Computed values

tetragonal BaIrRhP<sub>2</sub> (I-4m2), (100) face, 7.8 Å thick by HISS (remark: doubtful: it includes the strain energy of another functional's geometry) => surface energy 0.89 J/m2
orthorhombic MgH<sub>2</sub>OCl<sub>2</sub> (Pnma), (100) face, 4.4 Å thick by MACE-MPA-0 (machine-learned potential) => surface energy 0.18 J/m2
tetragonal Ru<sub>2</sub>Co<sub>2</sub>CuAl<sub>5</sub> (P4/mmm), (110) face, 8.4 Å thick by SevenNet-l3i5 (machine-learned potential) => surface energy 1.79 J/m2
tetragonal magnesium monosulfide (P4<sub>2</sub>/mnm), (001) face, 10.2 Å thick by PBEsol => surface energy 0.67 J/m2